Calculations on MgZnSn2O6 (Pm) (+1.5% uniaxial strain along [010]) with PET-OMAD-S (machine-learned potential) yield a strain energy per atom of 0.637 meV atom⁻¹ and a uniaxial stress σ (positive in tension) of 1.146 GPa.